Calculated properties

## La2PtAs2 [P63/mmc, no. 194], -1.5% (0001) biaxial strain
PET-OMAD-S (machine-learned potential) results
E(ε) − E(0): 4.633 meV per atom
direction-averaged in-plane stress σ_ip (positive for tension): -2.144 GPa

## BiVF6 [R-3, no. 148], with the lattice vectors of BiCrF6
HSE06 hybrid DFT results
computed electronic band gap: 3.55 eV

## ilmenite-type ZnTiO3
DFT (PBEsol) results
computed electronic band gap: 3.03 eV
expt.: band gap 3.1 eV

## BaHSeBr [P63mc, no. 186]
r2SCAN meta-GGA results
computed smallest direct gap: 3.625 eV

## delta′-Ti2N [I41/amd], +2.25% biaxial strain in the (110) plane, other dimensions held
DFT-LDA results
average DOS within approximately ±0.2 eV of the Fermi level: 0.428 states/eV per atom

## Ti6NbAl5 [Cmmm, no. 65], +1.6% (010) biaxial strain
DFT (PBEsol) results
average DOS within approximately ±0.4 eV of the Fermi level: 0.898 states/eV per atom
E(ε) − E(0): 6.159 meV per atom
direction-averaged in-plane stress σ_ip (positive for tension): 3.670 GPa

## KIn2TiCl6 [R3, no. 146]
WC results
remark: doubtful: it includes the strain energy of another functional's geometry
E_f: -1.46 eV per atom

## Ni2InSn3 [P42/mcm]
AM05 results
remark: doubtful: it includes the strain energy of another functional's geometry
E_f: -0.24 eV per atom

## AuCu2AsSe4 [P-42m, no. 111]
r2SCAN meta-GGA results
average volume per atom: 20.9 Å^3/atom

## FeNi5 [P4/mmm, no. 123]
PET-OMat-S (machine-learned potential) results
E_f: -0.02 eV per atom

## Mn6FeGaC2 [Fm-3m]
HSE06 hybrid DFT results
average DOS within approximately ±0.2 eV of the Fermi level: 0.274 states/eV per atom
electron spin polarization in an energy window around E_F: -21.81 %
largest local spin magnetic moment μ_spin: 3.318 Bohr magnetons

## In3GaS4Te2 [Cm, no. 8], P = 6 GPa
PET-OMat-S (machine-learned potential) results
average volume per atom: 25.2 Å^3/atom

## CaMg2CdTe3Se [P1, no. 1]
sX-LDA results
computed electronic band gap: 1.32 eV

## V3Hf2Ta3C8 [P2/m]
DFT (PBEsol) results
lowest zone-center optical phonon frequency (negative if imaginary): 98.86 cm-1

## CsRbPb2Br6 [P4/mmm, no. 123]
DFT-LDA results
remark: doubtful: it includes the strain energy of another functional's geometry
E_f: -1.46 eV per atom

## RbPH [P1]
SevenNet-0 (machine-learned potential) results
remark: doubtful: it relaxed to a cell whose proportions differ from the given one's by over 8%
shear modulus (VRH average): 4.06 GPa
polycrystalline Young's modulus (Hill): 10.23 GPa
VRH Poisson's ratio: 0.261
aggregate compressional wave velocity V_P: 2.409 km/s
polycrystalline transverse sound velocity: 1.371 km/s
elastic Debye temperature θ_D: 145.8 K

## Fe2AgAl3 [P4/mmm, no. 123]
MACE-MPA-0 (machine-learned potential) results
lowest zone-center optical phonon frequency (negative if imaginary): 77.24 cm-1

## La8As4Sb3P [I4/mmm, no. 139], +4.5% axial strain in the [001] direction
PET-OMat-S+D3(BJ) (machine-learned potential) results
average volume per atom: 31.4 Å^3/atom

## ZrPtSi [P-62m]
SevenNet-l3i5 (machine-learned potential) results
elastic modulus C44: 69.99 GPa
VRH Poisson's ratio: 0.350
aggregate compressional wave velocity V_P: 5.056 km/s
polycrystalline transverse sound velocity: 2.429 km/s
elastic Debye temperature θ_D: 318.6 K

## Sr2Ir2GeSi [P4mm, no. 99]
DFT (PBEsol) results
reflectance (589 nm): 42.55 %
refractive index at 589 nm: 2.531
absorption index k at 589 nm: 2.270
refractive index at 193 nm: 1.449
absorption index k at 193 nm: 1.673

## Sn3Se2Te [P-3m1, no. 164]
rev-vdW-DF2 results
ρ: 6.142 g/cm³
average nearest-neighbor distance: 3.046 Å
cell length a: 4.344 Å
c-axis lattice parameter: 10.62 Å
average first-shell bond length around the Sn site: 3.058 Å

## LaNa3S3 [R-3, no. 148]
LDA (VWN) results
m_e*: 0.42 m_e

## CaAuZn2Ga [I4mm, no. 107]
PET-OMat-S (machine-learned potential) results
average volume per atom: 20.2 Å^3/atom

## Ta2Ti2BiSb [I4mm]
DFT (PBEsol) results
average DOS within approximately ±0.2 eV of the Fermi level: 0.657 states/eV per atom